{"compound": "TiNb4Si3", "space_group": "I4/mcm", "method": "DFT (r2SCAN)", "cell volume per atom [Å³ per atom]": 15.8}
{"compound": "Ag2ZrCl6", "space_group": "P-31m", "method": "r2SCAN+rVV10", "computed electronic band gap [eV]": 2.55}
{"compound": "ThPtInGe2 (112)", "space_group": "I4mm", "method": "r2SCAN+rVV10", "surface energy σ [J/m²]": 0.79}
{"compound": "Sr2BiGaO6", "space_group": "P2_1/c", "method": "DFT (r2SCAN)", "theoretical density [g/cm^3]": 7.00, "decomposition energy (negative if stable) [meV/atom]": 16, "cohesive energy E_c [eV atom⁻¹]": 4.77}
{"compound": "YInS2", "space_group": "R-3m", "system": "H(i) center", "method": "the study of a defect (r2SCAN+rVV10, against HSE06's band edges)", "defect formation energy (DFE) with E_F at the center of the band gap, under defect-favoring growth conditions [eV]": 1.45}
{"compound": "La4CO4", "space_group": "R-3m", "method": "DFT (r2SCAN)", "cell volume per atom [Å³ per atom]": 17.8}
{"compound": "Mg3ZnO4", "space_group": "Cmmm", "method": "hybrid DFT (HSE06)", "computed smallest direct band-gap energy E_g,dir [eV]": 5.34}
{"compound": "Eu2O2I", "space_group": "I4/mmm", "method": "DFT (r2SCAN)", "theoretical density [g/cm^3]": 6.76, "cohesive energy E_c [eV atom⁻¹]": 5.15, "density of states at the Fermi level [per eV per atom]": 1.42}
{"compound": "B2 ZrPd", "method": "DFT (r2SCAN)", "net magnetization [μB/atom]": 0.00}
{"compound": "Rb2Sn2O3", "space_group": "Cmcm", "system": "H(i) center", "method": "the study of a defect in HSE06 (on r2SCAN's structures)", "depth of the defect donor level from the conduction band edge (HSE06 hybrid functional) [eV]": 0.99, "defect acceptor ionization energy E_A − E_V calculated with HSE06 [eV]": 1.27, "deepest defect transition level measured from the nearer of the VBM and CBM (HSE06) [eV]": 0.99}
{"compound": "CuCd3", "space_group": "P63/mmc", "system": "face: (0 0 1)", "method": "r2SCAN, with faces that a learned potential relaxed and DFT didn't", "E_f (5 nm NP, from slabs relaxed by MLIP, not DFT) [eV atom⁻¹]": 0.185}
{"compound": "Hf2Ti2NbSn3", "space_group": "C2/m", "method": "DFT-LDA", "theoretical density [g/cm^3]": 9.79, "density of states at the Fermi level [per eV per atom]": 0.72}
{"compound": "thortveitite-type yttrium disilicate", "method": "DFT (r2SCAN)", "net magnetization [μB/atom]": 0.00}
{"compound": "HfO2: polar orthorhombic HfO2 with 2 Si and 2 H added, and 2 Hf removed, structure 39e713", "method": "PBEsol", "E_rel (start = 0) [eV]": -2.61}
{"compound": "antiperovskite Fe3SnC (100)", "method": "PET-MAD, on structures that it relaxed and DFT didn't", "remark": "on the Fe2C side of (100), nearest to Fe", "dissociation barrier of adsorbed H2 (MLIP, on MLIP-relaxed structures) [eV]": 0.09, "transition-state energy E_TS for dissociative adsorption of H2 (ML force field for both relaxation and energies) [eV]": -0.43, "MLIP energy of adjacent coadsorbed H2 fragments (MLIP-relaxed structures) [eV]": -1.03}
{"compound": "Rb2HgF4", "space_group": "I4/mmm", "method": "DFT (r2SCAN)", "remark": "or more", "highest hole effective mass in any crystal direction [m₀]": 50}